Computed values

| compound | system | method | remark | result |
|---|---|---|---|---|
| In-Zn-O in the amorphous phase (In:Zn at. ratio 5:1) | 12 Zn atoms, defect-free, melt-quenched sample 7 | r2SCAN | such values missed their lab check; a learned potential made the glass | mean absolute ⁶⁷Zn NQCC (C_Q) over all Zn nuclei 21.2 MHz; mean absolute ⁶⁷Zn quadrupolar coupling constant C_Q over the 8 sites coordinated by 4 O atoms 21.7 MHz; mean absolute ⁶⁷Zn quadrupolar coupling constant C_Q over the 4 sites coordinated by 5 O atoms 20.3 MHz |
| amorphous Ga-Zn oxide (Ga:Zn = 1:2) | 48 Zn atoms, defect-free, quenched sample 5 | r2SCAN | such values missed their lab check; a learned potential made the glass | mean absolute ⁶⁷Zn NQCC (C_Q) over all Zn nuclei 25.8 MHz; mean absolute ⁶⁷Zn quadrupolar coupling constant C_Q over the 3 sites coordinated by 3 O atoms 54.0 MHz; mean absolute ⁶⁷Zn quadrupolar coupling constant C_Q over the 43 sites coordinated by 4 O atoms 23.9 MHz |
| amorphous multicomponent oxide with In, Ga and Zn cations in a mole ratio of 1:4:1 | 12 Zn atoms, defect-free, melt-quenched sample 6 | HSE06 on r²SCAN geometries | such values missed their lab check; a learned potential made the glass | mean absolute ⁶⁷Zn NQCC (C_Q) over all Zn nuclei 23.4 MHz; mean absolute ⁶⁷Zn quadrupolar coupling constant C_Q over the 9 sites coordinated by 4 O atoms 25.6 MHz; mean absolute ⁶⁷Zn quadrupolar coupling constant C_Q over the 3 sites coordinated by 5 O atoms 16.6 MHz |
| In-Zn-O in the amorphous phase (In:Zn at. ratio 2:1) | 24 Zn atoms, defect-free, melt-quenched sample 8 | HSE06 on r²SCAN geometries | such values missed their lab check; a learned potential made the glass | mean absolute ⁶⁷Zn NQCC (C_Q) over all Zn nuclei 20.6 MHz; mean absolute ⁶⁷Zn quadrupolar coupling constant C_Q over the 19 sites coordinated by 4 O atoms 21.0 MHz; mean absolute ⁶⁷Zn quadrupolar coupling constant C_Q over the 5 sites coordinated by 5 O atoms 18.7 MHz |
| amorphous multicomponent oxide with In, Ga and Zn cations in a mole ratio of 2:3:1 | 12 Zn atoms, defect-free, melt-quenched sample 6 | HSE06 on r²SCAN geometries | such values missed their lab check; a learned potential made the glass | mean absolute ⁶⁷Zn NQCC (C_Q) over all Zn nuclei 23.7 MHz; mean absolute ⁶⁷Zn quadrupolar coupling constant C_Q over the 9 sites coordinated by 4 O atoms 21.9 MHz |
| amorphous In-Ga-Zn oxide (In:Ga:Zn = 1:1:2) | 36 Zn atoms, defect-free, quenched sample 7 | r2SCAN | such values missed their lab check; a learned potential made the glass | mean absolute ⁶⁷Zn NQCC (C_Q) over all Zn nuclei 24.8 MHz; mean absolute ⁶⁷Zn quadrupolar coupling constant C_Q over the 33 sites coordinated by 4 O atoms 24.4 MHz |